Calculated properties

ordered VZr0.5Ti0.5Si2 (Pm) was studied in PET-OMAD-S (machine-learned potential), where its formation energy from the elements equals -0.7 eV/atom.

MoTa2SiC4 (P3m1) was studied in GGA-PBEsol, where its formation energy from the elements equals 0.2 eV/atom.

Within HSE06+D3, InHgTeI (P3m1) (+1.6% biaxial strain parallel to (0001)) is found to have an electron effective mass of 0.14 m₀.

MgCdSe2 (Amm2) was studied in DFT-LDA, where its calculated bandgap energy equals 1.1 eV.

K2TeF2Cl4 (I4/mmm) was studied in TPSS, where its volume equals 28 Å^3/atom.

ordered Hf0.5Zr0.5SnS2Se2 (C2/m) was studied in DFT-LDA (remark: doubtful: it includes the strain energy of another functional's geometry), where its formation energy from the elements equals -1.0 eV/atom.

Within GGA-PBEsol, ordered Hg0.5Zn0.5Se0.25Te0.75 (P-4m2) is found to have a formation energy from the elements of -0.3 eV/atom.

C4O2Se4 (P21/c) (-0.75% biaxial strain in the (010) plane) was studied in HSE06+D3, where its electron effective mass equals 2.45 m₀.

Within GGA-PBEsol, TiCoScSi2 (C2/m) (+3% biaxial strain parallel to (100), zero out-of-plane strain) is found to have a calculated bandgap energy of 0.0 eV.

Within r2SCAN meta-GGA, InS (Pnnm) (strained +2.25% in shear between [010] and [100]) is found to have a mean distance to the closest neighbouring atom of 2.525 angstrom, a shortest S nearest-neighbour distance of 2.521 angstrom and a distance from S to its farthest first-shell neighbor of 2.563 angstrom.

Within r2SCAN meta-GGA, MnZnGa4O8 (F-43m) (+2% biaxial strain in the (111) plane, other dimensions held) is found to have an electron effective mass of 0.24 m₀.

Within r2SCAN+D3(BJ), W3Se3S2Te (Cm) is found to have an a-axis lattice constant of 5.704 angstrom, a unit-cell edge length b of 9.883 angstrom, a c-axis length of 6.839 angstrom, a crystal density of 8.826 g/cm³, a mean distance to the closest neighbouring atom of 2.484 angstrom and an angle between the a and c axes of the conventional cell of 106.9 deg.

Within SevenNet-l3i5 (machine-learned potential), Sn3Zn3Se5Te (P3m1) is found to have a volume of 31 Å^3/atom.

Within GGA-PBEsol, AuPd3Fe2 (P4/mmm) (antiferromagnetic order between adjacent (110) planes) is found to have an electronic DOS in a window of about ±0.4 eV centered on the Fermi energy of 1.315 states/eV per atom, a largest on-site spin moment of 2.939 μ_B and an energy relative to the ferromagnetically initialized state of 188.7 meV per Fe atom.

Within GGA-PBEsol, In2Pu (P6/mmm) (remark: not the ground state) is found to have a frequency of the lowest Γ-point optical mode (negative values denote imaginary frequencies) of 56.39 1/cm.

Within SevenNet-0 (machine-learned potential), Ac2OH4 (R-3m) (remark: without LO-TO splitting) is found to have a highest phonon wavenumber at q = 0 (without LO–TO splitting) of 1253 1/cm.

ordered NbMo0.5W0.5Se5 (P-4m2) was studied in PET-OMAD-S (machine-learned potential), where its Voigt–Reuss–Hill shear modulus equals 16.28 GPa, its isotropic Young's modulus in the Voigt–Reuss–Hill (VRH) scheme equals 43.49 GPa, its elastic stiffness constant C11 equals 73.53 GPa, its elastic stiffness constant C12 equals 30.96 GPa, its elastic stiffness constant C13 equals 29.62 GPa and its elastic stiffness constant C33 equals 69.60 GPa.

InBN2 (P-6m2) was studied in BEEF-vdW (remark: doubtful: it relaxed to a cell whose proportions differ from the given one's by over 8%; without LO-TO splitting), where its highest phonon wavenumber at q = 0 (without LO–TO splitting) equals 870 1/cm.

Hf4MgN5 (Immm) was studied in PET-MAD-S 1.6 (machine-learned potential), where its Voigt–Reuss–Hill shear modulus equals 157.2 GPa, its isotropic Young's modulus in the Voigt–Reuss–Hill (VRH) scheme equals 383.9 GPa, its isotropic Poisson ratio (VRH) equals 0.221, its longitudinal acoustic velocity (polycrystalline average) equals 6.101 km s⁻¹, its S-wave velocity of the polycrystalline material equals 3.650 km s⁻¹ and its Debye temperature from elastic constants equals 534.7 K.

C14 ZrMn2 (P63/mmc) (spins ferromagnetic) was studied in GGA-PBEsol, where its calculated bandgap energy equals 0.0 eV.

Within MS-PBEl, FeLaSi3 (I4mm) (-4.5% [110] uniaxial strain, lateral dimensions fixed) is found to have an electronic DOS in a window of about ±0.2 eV centered on the Fermi energy of 0.429 states/eV per atom, an E(ε) − E(0) of 25.31 meV atom⁻¹ and an applied uniaxial stress (σ > 0 for tension) of -11.18 GPa.

Ga3In3As4Sb2 (P3m1) was studied in r2SCAN meta-GGA, where its volume equals 28 Å^3/atom.

LaCuSO (R3m) was studied in GGA-PBEsol, where its a-axis lattice constant equals 4.014 angstrom, its c-axis length equals 18.95 angstrom, its crystal density equals 4.719 g/cm³ and its mean distance to the closest neighbouring atom equals 2.038 angstrom. In the lab, LaCuSO (P4/nmm) shows a density of 6.14 g/cm³ (measured density).

Within PET-MAD-S 1.6 (machine-learned potential), Ta2Ti2BiSb (I4mm) is found to have a Voigt–Reuss–Hill shear modulus of 22.54 GPa, an isotropic Young's modulus in the Voigt–Reuss–Hill (VRH) scheme of 62.55 GPa, an elastic stiffness constant C11 of 114.1 GPa, an elastic stiffness constant C12 of 61.44 GPa, an elastic stiffness constant C13 of 82.81 GPa and an elastic stiffness constant C33 of 195.5 GPa.